Simulation summary

Compound & Theory & Remark & Log10 of the rate constant in cm³ molecule⁻¹ s⁻¹ (100 °C, high-pressure limit) & Log10 of the rate constant in cm³ molecule⁻¹ s⁻¹ (200 °C, high-pressure limit) & Log10 of the rate constant in cm³ molecule⁻¹ s⁻¹ (300 °C, high-pressure limit) & Log10 of the rate constant in cm³ molecule⁻¹ s⁻¹ (400 °C, high-pressure limit) \\
\hline
protolytic elimination of HCl from MoH$_{2}$(O)Cl$_{2}$ + H$_{2}$ to form MoH$_{3}$(O)Cl in the gas phase & transition-state theory with Eckart tunneling on PW6B95-D3(BJ)//ωB97X-D3(BJ) (ωB97X-V for some structures) & the same calculation in ωB97M-V missed its lab check on rates & -30.5 & -26.7 & -24.1 & -22.3 \\